Simulation summary

Compound, Symmetry, System, Functional, Remark, Result
B2CSe, "I-42d, #122", -, rMGGAC, -, median energy of the optical transitions 7.579 eV
BeHg4Se3Te2, "Imm2, #44", -, PET-OMAD-S (machine-learned potential), -, volume 28 Å³/atom
Ni3PtSi4Ta4, "P-43m, #215", -, mBEEF, -, formation energy -0.3 eV/atom
ZrAgAl, Cmcm, "(100) surface, 9.3 Å film", r²SCAN+SOC, -, work function 3.6 eV
Pt2Se10Ta2Ti, "P1, #1", "neutral V_Se (site 3 of 10), 30-atom simulation cell, with respect to the elemental phases", MACE-MPA-0 (machine-learned potential), doubtful: it includes the strain energy of another functional's geometry, formation energy 1.1 eV
Hg3Se4Sn, "I-42m, #121", -, WC, -, mean electron effective mass 0.24 m_e
GaHPRb, "P3m1, #156", "(11-20) surface, 5.9 Å slab", HSE06 hybrid DFT, -, electron affinity 1.9 eV
CrPt2Al, P4/mmm, -, PBEsol+DMFT, -, largest lasting moment of a d shell in the paramagnet 3.960 μB; largest instantaneous moment of a d shell 4.103 μB